Computed values

DFT (r2SCAN) gives LiF (Fm-3m) an elastic constant C66 of 69.6 GPa.

DFT (r2SCAN) predicts that rock salt palladium hydride has an elastic constant C66 of 63.3 GPa.